Simulation summary

* H/Si(100)-(2×1) with one H at each end of every dimer, reaction Si-H* + SiH3(NSi2H6) → Si-SiH3* + disilazane (ligand exchange on a hydrogen-ended surface), cell area 1.18 nm²: rev-vdW-DF2//r2SCAN+rVV10 (remark: not checked against measurements) adsorption energy prior to reaction (negative values indicate binding) -0.49 eV, reaction energy with reactants and products at infinite separation 0.17 eV, energy of the adsorbed products relative to the separated reactants, prior to desorption -0.13 eV, gaseous product desorption energy 0.30 eV
* OH-functionalized amorphous SiO2 at 4.1 OH/nm², etch step (*O)2SiF2 + NH3(g) → (*O)SiF2(NH2) + *OH (NH3 breaking the Si-O back bond; once the site has reacted with 1 HF), reacting Si: initial d(Si-F) = 1.57, 1.58 Å, d(Si-O) = 1.59, 1.61 Å, 1.59 Å bond broken, 1.45 nm² supercell: RPBE//r2SCAN+rVV10 (remark: not checked against measurements; one patch of a glass that a learned potential made; one site of one small amorphous model; the surface is metastable, as it has a lower form) pre-reaction adsorption energy (negative = favorable) -0.34 eV
* hydroxylated monoclinic HfO2 (-111) surface with 2.3 terminal OH/nm² and 2.3 bridging OH/nm², etch step *Hf + *OH + HI(g) → *Hf-I + H2O(g) (HI turning OH into H2O), 1.31 nm² supercell: RPBE//r2SCAN+rVV10 (remark: not checked against measurements) pre-reaction adsorption energy, negative for a bound state 0.07 eV, ΔE (separated reactants → separated products) -0.36 eV, reaction energy ΔE = E(separated products) − E(separated reactants), best site found -0.35 eV, ΔE_rxn (separated reactants → adsorbed products, before desorption) -0.84 eV, E_des of the gaseous product 0.48 eV
* (2×1)-reconstructed Ge(100) surface with each dimer atom capped by a single H, etch step (*Ge)GeF3 + H2O(g) → *GeH + GeF3(OH)(g) (H2O breaking the last Ge-Ge back bond; once the site has reacted with 2 HF), cell area 1.28 nm²: HSE06-D3(BJ)//r2SCAN+rVV10 (remark: not checked against measurements) pre-reaction adsorption energy (negative = favorable) -0.30 eV